Formula	Symmetry	System	Theory	Remark	Result
tetragonal Zn2OS	I-42d	N-for-O substitution	r2SCAN with HSE06 band edges	-	unpaired electrons (charge 0) 1; unpaired electrons (charge -1) 0.00
monoclinic Ag2CdSnSe3S	Cm	vacant Sn site	r2SCAN+rVV10 with HSE06 band edges	-	zero phonon line (electron capture at charge +2) 0.55 eV; relaxation energy (electron capture at charge +2) 0.41 eV; mean phonon energy (electron capture at charge +2) 18 meV; lower bound on the Huang Rhys factor (electron capture at charge +2) 22.2; classical barrier to nonradiative capture (electron capture at charge +2) 0.01 eV
orthorhombic TmNiGa2 intermetallic	Cmcm	(0 1 0) surface, top layer Tm, then 2 Ga	DFT-r2SCAN	-	outer atoms move out from slab middle (Tm) -0.16 Å
HfZrO4	Pc	Ga on Hf's site next to La on Zr's site, an ordered alloy	DFT-HSE06	some electrons of Ga_Hf–La_Zr(-4) may be the host's own; the host may rearrange around Ga_Hf–La_Zr(-4); some electrons of Ga_Hf(-3) may be the host's own; the host may rearrange around Ga_Hf(-3)	binding energy (positive if they attract) (Fermi level at the conduction band's bottom) -0.22 eV
Nb5Si3	I4/mcm	(101) surface, ending in half a plane of Si over Nb	DFT-r2SCAN	-	outer atoms move out from slab middle (Si) -0.24 Å
CaTiTeO6	P312	Ca vacancy, in the growth that favours it most	r2SCAN with HSE06 band edges	further charges may be stable	formation energy with Fermi level in mid gap 3.89 eV
SrGa2O4	P21	interstitial H, in the growth that favours it most	r2SCAN with HSE06 band edges	-	formation energy with Fermi level in mid gap 0.15 eV
CaFe2O4-type BaLa2O4	-	vacant Ba site	r2SCAN with HSE06 band edges	-	unpaired electrons (charge +1) 1; unpaired electrons (charge 0) 0.00; unpaired electrons (charge -2) 0.00
monoclinic SbO2F	Cc	vacant O site, site 4a: 0.07 0.08 0.75	r2SCAN with HSE06 band edges	further charges may be stable	transition level above valence band (+2/0) 2.09 eV; transition level below conduction band (+2/0) 1.14 eV
hexagonal BN	-	Br interstitial migration, q=-1	DFT-HSE06	-	migration barrier (within the (0 0 1) plane) 0.20 eV
AgInP2O7	P21/c	(001) surface, ending in half a plane of In over Ag, O, 2 O, 2 O, O, O, P, P, P, P, O, O, 2 O, 2 O, O, Ag, 2 In and Ag	DFT-r2SCAN	-	filled surface states above valence top 0.52 eV; tensile surface stress averaged over directions -0.6 N/m
(1 1 0) orthorhombic Cd(NH3)2B6O10N2H6 surface	Fdd2	top layer H (out of NH4B2O2), then a half-occupied layer of O, B, NH3B2O2 (out of NH4B2O2) and H2O2, from the bulk band edges	r2SCAN+rVV10	-	ionization potential 7.0 eV